Simulation summary

a shorted capacitor of tetragonal (P4mm) PbTiO3 (001) between Pt(001) electrodes (17 cation planes thick, ending in PbO, fcc Pt strained to fit the film, abrupt single-domain model) was studied in LDA on r2SCAN+rVV10 geometries (remark: not checked against measurements), where its electric field in the film perpendicular to the interfaces (positive in the polarisation direction) equals -1.2 MV/cm.

Within PBEsol on r2SCAN+rVV10 geometries, a SrRuO3/t-PbTiO3 (P4mm)/SrRuO3 (001) junction with RuO2-terminated electrodes at zero bias (short circuit) (21-cation-layer film, PbO termination, SrRuO3 (cubic perovskite) strained to the film lattice, abrupt monodomain model) (remark: not checked against measurements; carriers spilled into the film in r2SCAN+rVV10, so barriers and fields reflect a pinned band edge, not the interface) is found to have an electric field in the film perpendicular to the interfaces (positive in the polarisation direction) of -3.0 MV/cm.

the Ru/o-Hf0.5Zr0.5O2/Ru stack in short circuit ((111)-oriented Pca2_1 film, (0001)-oriented metal) (thickness: 10 cation planes, alloy: ordered, electrodes: hcp Ru strained to the film, model: abrupt single-domain, P reference: cubic fluorite) was studied in LDA on r2SCAN+rVV10 geometries (remark: not checked against measurements), where its electric field in the film perpendicular to the interfaces (positive in the polarisation direction) equals 0.8 MV/cm.

a shorted capacitor of wurtzite Al0.67Sc0.33N (0001) between Pt(111) electrodes (12 cation planes thick, ordered alloy with zigzag chains of the rarer cation, fcc Pt strained to fit the film, abrupt single-domain model) was studied in TASK on r2SCAN+rVV10 geometries (remark: not checked against measurements), where its electric field in the film perpendicular to the interfaces (positive in the polarisation direction) equals 1.3 MV/cm.

the Rh/o-Hf0.5Zr0.5O2/Rh stack in short circuit ((001)-oriented Pca2_1 film, (111)-oriented metal) (idealized single-domain stack with sharp interfaces, ordered alloy film of 8 cation planes, its in-plane lattice imposed on cubic close-packed Rh, polarization taken as the change from cubic fluorite) was studied in RPBE on r2SCAN+rVV10 geometries (remark: not checked against measurements; the electrode is strained by up to 5.4%), where its electric field in the film perpendicular to the interfaces (positive in the polarisation direction) equals 1.4 MV/cm.

Within PBEsol on r2SCAN+rVV10 geometries, the W/o-Hf0.5Zr0.5O2/W stack in short circuit ((001)-oriented Pca2_1 film, (110)-oriented metal) (6 cation layers thick, ordered alloy, bcc W strained to match the film, abrupt interfaces, single domain, polarization referenced to cubic fluorite) (remark: not checked against measurements; the film is so thin that its interfaces distort its middle) is found to have an electric field in the film perpendicular to the interfaces (positive in the polarisation direction) of 1.8 MV/cm.

a SrRuO3/t-BaTiO3 (P4mm)/SrRuO3 (001) junction with SrO-terminated electrodes at zero bias (short circuit) (9 cation planes thick, ending in TiO2, cubic perovskite SrRuO3 strained to fit the film, abrupt single-domain model, polarity named as it started) was studied in PBEsol on r2SCAN+rVV10 geometries (remark: not checked against measurements; the film is so thin that its interfaces distort its middle; the film lost most of its polarization as it relaxed), where its electric field in the film perpendicular to the interfaces (positive in the polarisation direction) equals -0.5 MV/cm.

a zero-bias junction of FE ZrO2(001) (Pca2_1) with Ti-terminated TiN(111) on both sides (single-domain slab with 6 cation planes, rock-salt-structured TiN strained to match it, abrupt contacts, P = 0 for cubic fluorite) was studied in PBEsol on r2SCAN+rVV10 geometries (remark: not checked against measurements; the film is so thin that its interfaces distort its middle), where its electric field in the film perpendicular to the interfaces (positive in the polarisation direction) equals -1.8 MV/cm.

Within PBEsol on r2SCAN+rVV10 geometries, t-BaTiO3(001) (space group P4mm) between Rh-terminated RhAl(001) electrodes in short circuit (ferroelectric thickness 17 cation layers, TiO2 terminal planes, CsCl-structure RhAl contacts strained to match the film, ideally abrupt interfaces, one domain) (remark: not checked against measurements; the electrode is strained by up to 5.7%; carriers spilled into the film in r2SCAN+rVV10, so barriers and fields reflect a pinned band edge, not the interface) is found to have an electric field in the film perpendicular to the interfaces (positive in the polarisation direction) of -1.4 MV/cm.

Within LDA on r2SCAN+rVV10 geometries, the Mo/o-Hf0.5Zr0.5O2/Mo stack in short circuit ((001)-oriented Pca2_1 film, (111)-oriented metal) (8 cation layers thick, ordered alloy, bcc Mo strained to match the film, abrupt interfaces, single domain, polarization referenced to cubic fluorite) (remark: not checked against measurements; the electrode is strained by up to 6.3%; an electrode reconstructed) is found to have an electric field in the film perpendicular to the interfaces (positive in the polarisation direction) of 4.1 MV/cm.

a tetragonal P42/nmc HfO2 (100) film sandwiched between Mo(110) electrodes under short-circuit conditions (8 cation planes thick, clamped to the polar phase's lattice, pseudocubic indices, fourfold axis in the plane along the polar phase's long axis, bcc Mo strained to fit the film, abrupt single-domain model) was studied in TASK on r2SCAN+rVV10 geometries (remark: not checked against measurements), where its abs(Ez) in the film equals 0.1 MV/cm.

(001)-oriented o-ZrO2 (Pca2_1) between two shorted SrVO3(001) electrodes terminated by SrO planes (8 cation planes thick, cubic perovskite SrVO3 strained to fit the film, abrupt single-domain model, polarization counted from cubic fluorite) was studied in LDA on r2SCAN+rVV10 geometries (remark: not checked against measurements; the electrode is strained by up to 6.3%; sensitive to spin), where its electric field in the film perpendicular to the interfaces (positive in the polarisation direction) equals 1.3 MV/cm.

t-BaTiO3(001) (space group P4mm) between TiN(001) electrodes in short circuit (17 cation planes thick, ending in TiO2, rock-salt TiN strained to fit the film, abrupt single-domain model) was studied in LDA on r2SCAN+rVV10 geometries (remark: not checked against measurements; the electrode is strained by up to 6.1%; carriers spilled into the film in r2SCAN+rVV10, so barriers and fields reflect a pinned band edge, not the interface), where its electric field in the film perpendicular to the interfaces (positive in the polarisation direction) equals -0.6 MV/cm.

a SrMoO3/t-KNbO3 (P4mm)/SrMoO3 (001) junction with SrO-terminated electrodes at zero bias (short circuit) (17-cation-layer film, NbO2 termination, SrMoO3 (cubic perovskite) strained to the film lattice, abrupt monodomain model) was studied in RPBE on r2SCAN+rVV10 geometries (remark: not checked against measurements; sensitive to the k-mesh; carriers spilled into the film in r2SCAN+rVV10, so barriers and fields reflect a pinned band edge, not the interface; rough, as the potential in the film isn't linear), where its electric field in the film perpendicular to the interfaces (positive in the polarisation direction) equals 0.0 MV/cm.

Within LDA on r2SCAN+rVV10 geometries, (0001)-oriented wurtzite Al0.67Sc0.33N between shorted (110)-oriented molybdenum electrodes (film thickness: 6 cation planes, alloy order: zigzag minority-cation chains, electrodes: bcc Mo strained to the film, interfaces: abrupt, single domain) (remark: not checked against measurements; the film is so thin that its interfaces distort its middle) is found to have an electric field in the film perpendicular to the interfaces (positive in the polarisation direction) of 3.6 MV/cm.

Within r2SCAN+rVV10, (0001)-oriented wurtzite AlN between shorted (111)-oriented platinum electrodes (8-cation-plane slab, fcc Pt epitaxially strained to the slab, atomically abrupt contacts, no domain walls) (remark: not checked against measurements; an electrode reconstructed) is found to have an electric field in the film perpendicular to the interfaces (positive in the polarisation direction) of -0.1 MV/cm.